{"formula": "TiMo4", "sg": "R-3m", "case": "Ag substituting for Ti, 1 in 7", "xc": "rMS-RPBEl", "density of electronic states g(E) within roughly 0.4 eV on either side of the Fermi level [states/eV per atom]": 0.642}
{"formula": "Ca₂Pt₃AlSi₄", "sg": "C222, no. 21", "case": "palladium-for-platinum substitution (Pd_Pt) (4-fold site), 1 in 9", "xc": "r2SCAN meta-GGA", "density of electronic states g(E) within roughly 0.4 eV on either side of the Fermi level [states/eV per atom]": 0.329}
{"formula": "Ti₆Ir₅(010) surface", "sg": "Cmmm, no. 65", "case": "12.7 Å film", "xc": "HSE06 hybrid DFT", "density of electronic states g(E) within roughly 0.2 eV on either side of the Fermi level [states/eV per atom]": 0.455}
{"formula": "Ca₂MgV₂O₈", "sg": "R3̄m, no. 166", "xc": "revTPSS", "calculated energy band gap [eV]": 3.6}
{"formula": "In₂Sb₂SeTe₅", "sg": "Cm, no. 8", "case": "neutral indium interstitial (Inᵢ), 30-atom cell, from the pure elements", "xc": "r2SCAN meta-GGA", "remark": "doubtful: it includes the strain energy of another functional's geometry", "defect formation enthalpy ΔH_f [eV]": 0.8}
{"formula": "HgZn₄STe₄(100) surface", "sg": "Imm2, no. 44", "case": "4.3 Å film", "xc": "DFT (PBEsol)", "ionization potential [eV]": 5.4}
{"formula": "Ti₁₂ZnGa₃", "sg": "P4/mmm, no. 123", "case": "germanium-for-gallium substitution (Ge_Ga) (site 2 of 2), 1 in 6", "xc": "MACE-MPA-0 (machine-learned potential)", "substitution energy [eV]": -0.4}
{"formula": "L12 TiRh₃", "case": "antimony-for-rhodium substitution (Sb_Rh), 1 in 24", "xc": "r2SCAN meta-GGA", "density of electronic states g(E) within roughly 0.4 eV on either side of the Fermi level [states/eV per atom]": 0.725}
{"formula": "CsCl-type MnPd", "case": "niobium-for-palladium substitution (Nb_Pd), 1 in 16", "xc": "r2SCAN meta-GGA", "lattice parameter a [angstrom]": 3.115, "avg. dopant–NN distance (8 neighbors) [angstrom]": 2.753, "relative change in volume per atom [%]": 0.619}
{"formula": "Sn₂Si₄C₅Ge", "sg": "P2, no. 3", "xc": "HSE06 hybrid DFT", "lattice parameter a [angstrom]": 4.766, "cell length b [angstrom]": 4.767, "c [angstrom]": 7.405}
{"formula": "BaAg3In4", "sg": "P4/mmm", "case": "neutral Ag vacancy (8-fold site), 32-atom cell", "xc": "r2SCAN meta-GGA", "density of electronic states g(E) within roughly 0.4 eV on either side of the Fermi level [states/eV per atom]": 0.437}
{"formula": "BaSrCa₂Sn₂", "sg": "Pmn2₁, no. 31", "xc": "DFT (PBEsol)", "formation energy [eV per atom]": -0.7}
{"formula": "HfZrSbAs", "sg": "P3̄m1, no. 164", "case": "neutral antimony interstitial (Sbᵢ), 32-atom cell", "xc": "DFT (PBEsol)", "density of electronic states g(E) within roughly 0.4 eV on either side of the Fermi level [states/eV per atom]": 0.386}
{"formula": "Cs₃RbPt₂Bi₄", "sg": "Amm2, no. 38", "xc": "GW (G0W0@r2SCAN)", "calculated energy band gap [eV]": 0.9}
{"formula": "LiGeBiTe3", "sg": "P3m1", "case": "neutral Te-on-Bi antisite, 24-atom cell, from the pure elements", "xc": "PET-MAD-S 1.6 (machine-learned potential)", "defect formation enthalpy ΔH_f [eV]": 1.4}
{"formula": "BiSO3F", "sg": "P21/m", "case": "(010) surface, 14.2 Å film", "xc": "HSE06 hybrid DFT", "calculated energy band gap [eV]": 4.3}
{"formula": "TaRu₃", "case": "(0001) thin film, about 9 Å thick, with Al for the outermost Ru", "xc": "r2SCAN meta-GGA", "density of electronic states g(E) within roughly 0.2 eV on either side of the Fermi level [states/eV per atom]": 0.810}
{"formula": "Ta₃V₇Ge₆", "sg": "P6̄2m, no. 189", "case": "neutral tantalum antisite on the vanadium site (Ta_V) (5-fold site), 32-atom cell", "xc": "AM05", "density of electronic states g(E) within roughly 0.4 eV on either side of the Fermi level [states/eV per atom]": 0.723}
{"formula": "TaBSe", "sg": "R3̄m, no. 166", "case": "2D sheet, 1 layer", "xc": "rVV10", "remark": "doubtful", "workfunction [eV]": 4.8}
{"formula": "ordered In₀.₇₅Ga₀.₂₅As(112̄0) surface", "sg": "P3m1, no. 156", "case": "4.2 Å film", "xc": "r2SCAN+D4", "E_surf [J/m2]": 0.5}
{"formula": "HfZr₃TiN₅", "sg": "I4mm, no. 107", "case": "sulfur-for-nitrogen substitution (S_N) (next to 4 Hf and 2 Zr), 1 in 25", "xc": "DFT (PBEsol)", "density of electronic states g(E) within roughly 0.4 eV on either side of the Fermi level [states/eV per atom]": 0.371}
{"formula": "Ca2Ga2O5", "sg": "Ima2", "case": "Se substituting for O (6-fold site), 1 in 20", "xc": "DFT (PBEsol)", "substitution energy [eV]": 4.9}
{"formula": "yttrium sesquisulfide(010) surface", "sg": "Pnma, no. 62", "case": "5.7 Å film", "xc": "DFT (PBEsol)", "CBM depth below vacuum [eV]": 3.8}
{"formula": "Sc₃Pd₂Zn(110) surface", "sg": "P4/mmm, no. 123", "case": "7.0 Å film", "xc": "HSE06 hybrid DFT", "workfunction [eV]": 3.6}